compound; space group; case; method; remark; result
IGZO (InGaZnO4); P2/m; B interstitial defect (B_i), ordered cations, minimum-energy point on the diffusion path; PBEsol; "a rival form or path lies close; not checked against measurements"; "lowest principal value of the elastic dipole (positive if it expands the crystal) (charge +3, Fermi level at the valence band top) 6.4 eV; middle principal value of the elastic dipole (positive if it expands the crystal) (charge +3, Fermi level at the valence band top) 13.0 eV; highest principal value of the elastic dipole (positive if it expands the crystal) (charge +3, Fermi level at the valence band top) 33.1 eV"
amorphous SiO2 with 4.1 F per nm²; -; reaction F* + HfCp(NMe2)3 → NMe2* + Hf(C5H5)F(NMe2)2 (HfCp(NMe2)3 = (cyclopentadienyl)tris(dimethylamido)hafnium), 1.45 nm² cell, gas at 10 Pa; transition-state theory on rev-vdW-DF2//r2SCAN+rVV10; "this method missed its lab check on sticking probabilities; a higher saddle may lie on the way; a lower path may exist; one patch of a glass that a learned potential made; the slab has a lower form"; "log10 of the reverse rate constant in s⁻¹ (250 °C) 6.0; log10 of the reaction probability per collision (250 °C) -2.8"